monoclinic Ga2O3, point defect N_{i}, total spin moment of 1 μB in the +2 charge state and 2 μB in the +1 charge state, with a metastable structure in the +2 charge state
functional: r²SCAN
mass-weighted atomic displacement between the relaxed +2 and +1 charge states: 5.38 amu^½ Å
largest atomic displacement between the +2 and +1 charge states: 0.56 Å

aqueous conversion of [Pb(NH3)(H2O)5]²⁺ (distorted pentagonal pyramidal, singlet) to [Pb(NH3)(H2O)4]²⁺ (square pyramidal, singlet), atom balance closed with H2O(liq)
functional: r²SCAN-D4/SMD//B3LYP-D4 with no outer waters
remark: not checked against measurements
ΔG° at 25 °C: -1.7 kJ mol⁻¹

Ta(NH)Cl3 adsorbed on the N termination of epsilon-TaN(10-11)
functional: rev-vdW-DF2
remark: this method missed its lab check; some starts fell apart, so it may be short-lived
formation energy taking Ta(s), HCl(g), NH3(g) and H2(g) as the reference states: -7.20 eV

O vacancy close to the GaN(1-100)/SiO2 interface, a-SiO2 side, 4.3 Å from interface 2, site with 2 Si nearest neighbors
functional: HISS
remark: one site in one model; shallow levels aren't counted
lowest-energy charge state with the Fermi level at the GaN valence band edge: 2 e
q (E_F at GaN CBM): 0.00 e

α-quartz SiO2 [P3221, no. 154]
functional: r²SCAN+rVV10//rev-vdW-DF2
remark: not checked against measurements
enthalpy of formation at 298 K from solid Si and O2 gas at 1 bar (harmonic approximation): -3.021 eV/atom

IrO(acac)(ads) on Ir(111), acac: acetylacetonate
functional: rev-vdW-DF2
shortest Ir-Ir bond length at the adsorbate/surface interface: 2.51 Å
minimum adsorbate–surface O–Ir distance: 1.94 Å
d_max(C-C) within the adsorbate: 1.50 Å
longest Ir-O bond length in the adsorbate: 2.10 Å
longest C-O bond length in the adsorbate: 1.30 Å

amorphous oxide with a metal composition of In:Ga:Zn = 5:1:3, O atom (bonded to 2 In and 1 Zn; 3.17 Å from the defect) at interstitial H (charge -1; as a hydroxyl; nearest metals Zn at 2.7 Å, In at 2.8 Å, In at 2.8 Å, In at 2.8 Å and Zn at 2.9 Å)
functional: LAK on r²SCAN geometries
remark: such values missed their lab check; a learned potential made the glass; it may ionize in a larger cell; metals trap two of the electrons, and in HSE06 such forms are almost never as stable as charge +1; includes a lasting rearrangement of the glass
electric quadrupole coupling constant C_Q of the O-17 nucleus: 3.97 MHz

(3 NH2 + 1 NH3) per 4 top Al atoms on AlN(0001), reaction N-H* + Mo(NtBu)2(NMe2)2 → N-Mo(NtBu)2(NMe2)* + HNMe2 (Mo(NtBu)2(NMe2)2 = bis(tert-butylimido)bis(dimethylamido)molybdenum), lateral cell area 1.00 nm², under 10 Pa of gas
functional: transition-state theory on optB88-vdW//r²SCAN+rVV10
remark: r2SCAN+rVV10 missed its lab check on sticking probabilities; a lower path may exist; crowded by its periodic images; the polar slab has an unscreened field
Arrhenius activation energy E_a with the adsorbed state as initial state, T = 250 °C: 1.29 eV
log10 k_fwd (k_fwd in s⁻¹, adsorbed reactant) at 250 °C: -3.5